DFT results

Ca2Rh3PtSb4 [P-4m2] / r2SCAN meta-GGA / V_zz(Ca): 0.37 ×10²¹ V/m² / quadrupole asymmetry parameter for calcium: 0.22 / magnitude of C_Q(Ca): 0.360 MHz / highest ν_NQR(Ca): 0.077 MHz
MnAg2Zn4 [Cmmm] / r2SCAN meta-GGA / V_zz(Mn): 1.04 ×10²¹ V/m² / quadrupole asymmetry parameter for manganese: 0.16 / magnitude of C_Q(Mn): 8.33 MHz / highest ν_NQR(Mn): 2.49 MHz / V_zz(Ag): -2.44 ×10²¹ V/m² / quadrupole asymmetry parameter for silver: 0.39